Simulation summary

When Li-site Nd at the (11-20) 180° domain boundary in R3c LiNbO3 (Y-wall, charge state +2, defect site (0.25, 0.25, 0.25) in rhombohedral coordinates of the non-polar reference structure, 82 Å² wall area per defect) is calculated with r2SCAN+rVV10, the shortest bond length of Nd at its most favourable position at the domain wall is 2.22 angstrom, the Bader charge of Nd at its most stable site at the domain wall is 2.17 e, the smallest Nd bond length, lower-energy domain is 2.22 angstrom and the QTAIM (Bader) net charge of Nd in its favored domain is 2.16 e.